surface reaction SiHF2_ads → SiF2_ads + H_ads on single-crystal Ru(0001) | optB88-vdW//rev-vdW-DF2 (remark: the same calculation in rev-vdW-DF2 missed its lab check) | E_TS − E_IS, with the adsorbed reactant as initial state: 0.02 eV
RhF5(a) → RhF4(a) + F(a) on RhAl(110)-Al/Rh | RPBE//rev-vdW-DF2 | E_TS − E_IS, with the adsorbed reactant as initial state: 0.04 eV
surface reaction CH2CHCHCH2_ads → CH2CHCCH2_ads + H_ads on single-crystal Ir(211) | RPBE//rev-vdW-DF2 | E_TS − E_IS, with the adsorbed reactant as initial state: 1.00 eV | transition-state energy referenced to the vapor-phase reactant: -1.25 eV
Al–I bond scission of AlI* to Al* + I* over Mo(321) | rev-vdW-DF2 (remark: this method missed its lab check) | E_TS − E_IS, with the adsorbed reactant as initial state: 0.06 eV | transition-state energy referenced to the vapor-phase reactant: -4.03 eV